Simulation summary

At the DFT-r2SCAN level, the point defect Cl(O) in bixbyite indium sesquioxide (Ia-3, cubic) (charge +1) shows a d(Cl–In) for the 4th nearest In atom of 2.65 Å and a Cl–In stretching force constant for the 4th nearest In atom of 2.7 eV/Å².